DFT results

| Formula | System | Functional | Remark | Result |
|---|---|---|---|---|
| otherwise clean GaAs(001)-c(4×4)α | reaction H2(g) + CH3* → H* + CH4(g) (exchange with a surface group; the molecule's H atom bonds to the surface group's C atom, and the rest of the molecule stays on the surface) at a surface Ga atom, a neighbouring As bears H, the dimer is the middle one of its block, 1.28 nm² cell | transition-state theory on HSE06-D3(BJ)//r2SCAN+rVV10 | not checked against measurements | log10 of the rate of crossing the barrier in s⁻¹ (from the gas at 1 Torr, per free site, 400 °C) -9.3; log10 of the rate of crossing the barrier in s⁻¹ (from the gas at 1 Torr, per free site, 550 °C) -6.7; log10 of the rate of crossing the barrier in s⁻¹ (from the gas at 1 Torr, per free site, 700 °C) -5.0 |
| Ba3Ti2O7 member of the Ruddlesden-Popper homologous series | (001) film at +2% biaxial strain, space group Fmm2, the ideal Ruddlesden-Popper cell's axes a ≤ b | PBEsol | not checked against measurements; the cell is polar, so this may be a frozen ferroelectric's response | ionic polarization from formal charges 21.2 μC/cm² |